Calculated properties

gadolinium digermanate (P1); r²SCAN; 4p-projected electron count per Ge site in the occupied bands: 1.0; occupied Ge 4p band center relative to the valence band maximum: -3.94 eV; 2p-projected electron count per O site in the occupied bands: 5.0; occupied O 2p band center relative to the valence band maximum: -2.24 eV